Simulation summary

Task: estimate the r²SCAN result for CuPd2Zr(100) surface [Pmmn] (9.1 Å slab).
Answer: near-Fermi-level density of states (DOS, window half-width ≈ 0.2 eV) 0.513 states/eV per atom